DFT results

Compound; System; Theory; Remark; XPS chemical shift of Hf 4f7/2 from the substrate component [eV]; Hf 4f7/2 XPS shift due to initial-state effects, measured from the substrate's own peak [eV]; Final-state (screening) contribution to the Hf 4f7/2 binding energy shift from the substrate line [eV]
hydroxylated monoclinic HfO2(-111), with 2.3 terminal OH and 2.3 bridging OH per nm²; "surface Hf atom (bonded to 6 O and H; 1.6 Å below the adsorbate-free surface's top heavy atom; one of 2 alike) beside intact adsorbed SiH3(NiPr2), coverage 0.76 per nm²"; r²SCAN ΔSCF on r²SCAN+rVV10 geometries; "its lab check passed, but had no case like this; less sure for a transition metal in a compound"; 0.05; 0.04; 0.01